First-principles data

1. monoclinic MnNaP<sub>2</sub>O<sub>7</sub> (space group C2, monoclinic), element: Na: r2SCAN+U calculated band gap with all the Na removed 1.81 eV